{"compound": "Co2AuCuSn4", "space_group": "P-3m1, #164", "method": "PBEsol", "atomic volume [Å3/atom]": 18}